Q: What does HSE06 ΔSCF on r²SCAN+rVV10 geometries give for an N atom (in C4H13N2Si; bonded to 2 C and Si) of the adsorbed product of the step O-H* + SiH(NMe2)3 → O-SiH(NMe2)2* + HNMe2 on hydroxylated (-111) surface of monoclinic HfO2 (2.3 terminal OH/nm², 2.3 bridging OH/nm², 2.3 H2O/nm²) (coverage 0.76 per nm²) (remark: not checked against measurements; the product may have lower forms)?
A: The N 1s binding energy shift with respect to N bound to 2 C and one Si in gaseous tris(dimethylamino)silane is -0.21 eV.

Task: estimate the r²SCAN ΔSCF on HSE06 geometries result for an N atom (bonded to 3 N at 1.52 to 1.54 Å; 0.2 Å from the defect's centre; 6.0 Å into the GaN from the interface at the Ga face (0001) of GaN) at a Ga vacancy (charge +3; 6.1 Å into the GaN from the interface at the Ga face (0001) of GaN) in a stack of Al2O3/GaN(0001) (remark: atoms' shifts narrowly missed their lab check; one small model of the interface; the glass has partly ordered; atoms move off their sites).
Answer: change in the same atom's N 1s binding energy on introducing the defect 4.95 eV

Task: estimate the HSE06 ΔSCF on r²SCAN+rVV10 geometries result for an N atom (bonded to 2 C and Si, and to Al of the surface) of intact adsorbed SiH2(NEt2)2 on amorphous Al2O3 surface at a coverage of 7.2 OH per nm² (coverage 0.45 per nm²) (remark: not checked against measurements; one small patch, and a learned potential made the glass; the surface is metastable, as it has a lower form).
Answer: N 1s ΔE_B vs. gas-phase BDEAS N bonded to 2 C and Si 0.95 eV

Q: What does HSE06 ΔSCF on r²SCAN geometries give for a nearest-neighbor Sc_Al–Va_Al pair in wurtzite AlN (space group P63mc, No. 186) (charge -3, atom: N with 3 Al at 1.78 to 1.80 Å, 2.1 Å from the defect) (remark: such values missed their lab check)?
A: The ΔBE(N 1s) vs. defect-free bulk is -3.01 eV.

Task: estimate the PBEsol ΔSCF on r²SCAN+rVV10 geometries result for an N atom (in C12H29N3Ta; bonded to 2 C and Ta; one of 2 alike) of the adsorbed product of the step O-H* + Ta(NtBu)(NEt2)3 → O-Ta(NtBu)(NEt2)2* + HNEt2 on amorphous Ta2O5 surface at a coverage of 4.7 OH per nm² (coverage 0.79 per nm²) (remark: not checked against measurements; one small patch, and a learned potential made the glass; the surface is metastable, as it has a lower form; the product may have lower forms).
Answer: N 1s core-level shift relative to N bonded to 2 C and Ta in gas-phase Ta(NtBu)(NEt2)3 -1.06 eV

Q: What does PBEsol ΔSCF on HSE06 geometries give for an N atom (bonded to 1 Al at 1.87 Å and 3 Ga at 1.92 to 1.95 Å; 3.1 Å from the defect's centre; 3.9 Å into the Al0.25Ga0.75N from the interface at the metal face (0001) of Al0.25Ga0.75N) at a Ga dangling bond (backed by three N) with Si in place of the Ga (charge +1; spin moment 1 μB; 0.8 Å into the Al0.25Ga0.75N from the interface at the metal face (0001) of Al0.25Ga0.75N) in a stack of SiO2 on polar Al0.25Ga0.75N surfaces (remark: atoms' shifts narrowly missed their lab check; one small model of the interface; the mean of any spin-split line)?
A: The change in the same atom's N 1s binding energy on introducing the defect is 0.46 eV.

Q: What does PBEsol ΔSCF on r²SCAN+rVV10 geometries give for an N atom (in C2H8N, which has no bond to the surface; bonded to 2 H and 2 C; donating 2 H bonds to O) of reacted HNMe2 (turned into C2H8N (with H from the slab, with no bond to the surface)) on hydroxylated anatase TiO2(001) at a terminal OH coverage of 4.7 nm⁻² (coverage 0.78 per nm²) (remark: not checked against measurements; the real surface's full reconstruction is left out; other products may be lower)?
A: The N 1s CLS vs. N bonded to H and 2 C in gas-phase HNMe2 is 2.14 eV.

Task: estimate the PBEsol ΔSCF on r²SCAN+rVV10 geometries result for an N atom (in C4H11N; bonded to 2 H and C, and to Si of the surface; donating 2 H bonds to Cl) of reacted tBuNH2 (bonded to the surface, from which Cl came loose) on Cl/Si(100)-(2×1) (1 ML, one Cl per dimer atom) (coverage 0.85 per nm²) (remark: not checked against measurements; other products may be lower).
Answer: core-level N 1s binding-energy shift (relative to N bonded to 2 H and C in gaseous tBuNH2) 1.28 eV

Task: estimate the RPBE ΔSCF on r²SCAN+rVV10 geometries result for an N atom (bonded to H and 2 C, and to W of the surface) of intact adsorbed HNMe2 on bare W(110) (coverage 0.88 per nm²) (remark: not checked against measurements).
Answer: core-level N 1s binding-energy shift (relative to N bonded to H and 2 C in gaseous HNMe2, after adding the adsorbate-free surface's work function) -0.03 eV

Task: estimate the PBEsol ΔSCF on r²SCAN+rVV10 geometries result for an N atom (in C4H12NSi; bonded to H, C and Si, and to Ti of the surface) of the adsorbed product of the step SiH2(NHtBu)2 → SiH2(NHtBu)* + NHtBu* on clean (100) surface of TiN (coverage 0.86 per nm²) (remark: not checked against measurements; the program warned about the relaxation's electronic state; the product may have lower forms; the hole is probably overscreened in this small cell).
Answer: core-level N 1s binding-energy shift (relative to N bonded to H, C and Si in gaseous SiH2(NHtBu)2, after adding the adsorbate-free surface's work function) -1.02 eV

Q: What does r²SCAN ΔSCF on HSE06 geometries give for an N atom (bonded to 4 Ga at 1.91 to 2.00 Å; 2.4 Å from the defect's centre; 3.2 Å into the GaN from the interface at the N face (000-1) of GaN) at interstitial H (charge -1; 4.6 Å into the GaN from the interface at the N face (000-1) of GaN) in a stack of Si3N4 on polar GaN surfaces (remark: atoms' shifts narrowly missed their lab check; one small model of the interface)?
A: The N 1s XPS chemical shift relative to the average binding energy inside defect-free GaN is -0.70 eV.

Task: estimate the r²SCAN ΔSCF on r²SCAN+rVV10 geometries result for an N atom (in C6H18N3Sn; bonded to 2 C and Sn, and to In of the surface; one of 2 alike) of reacted Sn(NMe2)4 (split into C6H18N3Sn (on In) and C2H6N (on P)) on clean (110) surface of InP (coverage 0.68 per nm²) (remark: not checked against measurements; other products may be lower).
Answer: N 1s core-electron binding energy shift (ΔCEBE) relative to N attached to 2 C and one Sn in gaseous Sn(N(CH3)2)4 -0.41 eV, ΔBE_initial(N 1s) vs. N bonded to 2 C and Sn in Sn(NMe2)4(g) 1.42 eV and ΔE_FS(N 1s) relative to N bonded to 2 C and Sn in gaseous Sn(NMe2)4 -1.83 eV

Task: estimate the PBEsol ΔSCF on r²SCAN geometries result for a nearest-neighbor B_N–Mg_B pair in hexagonal BN (at the measured lattice, charge +3, atom: N with 4 B at 1.55 to 1.57 Å, 1.6 Å from the defect) (remark: such values missed their lab check).
Answer: ΔBE(N 1s) vs. defect-free bulk 4.15 eV

Task: estimate the RPBE ΔSCF on r²SCAN+rVV10 geometries result for an N atom (bonded to 2 C and Si, and to Pt of the surface; one of 2 alike) of intact adsorbed SiMe2(NMe2)2 on clean (111) surface of platinum (coverage 0.94 per nm²) (remark: not checked against measurements).
Answer: work-function-corrected N 1s BE shift (adsorbate-free surface Φ added) relative to N bonded to 2 C and Si in gas-phase Me2Si(NMe2)2 1.30 eV

Q: What does LAK ΔSCF on r²SCAN geometries give for an N atom (bonded to 4 Ti at 2.04 to 2.20 Å and 1 Hf at 2.30 Å; 2.1 Å from the defect's centre; in the electrode's outer plane against the amorphous HfO2) at a Ti vacancy (in the electrode's outer plane against the amorphous HfO2) in a stack of a-HfO2 and a-SiO2 between two TiN(001) electrodes (+1.7 O/nm²) (remark: atoms' shifts narrowly missed their lab check; one small model of the interface; the stack has a lower, rebuilt form)?
A: The change in the same atom's N 1s binding energy on introducing the defect is -0.60 eV.

Q: What does r²SCAN ΔSCF on r²SCAN+rVV10 geometries give for an N atom (bonded to H, C and Si, and to Si of the surface; donating an H bond to N; N-C 1.56 Å, N-Si 1.93 Å, N-surface Si 1.86 Å) of intact adsorbed SiH2(NHtBu)2 on bare (0001) β-Si3N4 (coverage 0.67 per nm²) (remark: not checked against measurements; the surface is metastable, as it has a lower form; partly dissociated, with a bond stretched by over 18%; at best metastable, as a reacted form is lower)?
A: The core-level N 1s binding-energy shift (relative to N bonded to H, C and Si in gaseous SiH2(NHtBu)2) is 1.18 eV, the initial-state part of the N 1s shift (relative to N bonded to H, C and Si in gaseous SiH2(NHtBu)2) is 2.68 eV and the final-state (screening) part of the N 1s shift (relative to N bonded to H, C and Si in gaseous SiH2(NHtBu)2) is -1.50 eV.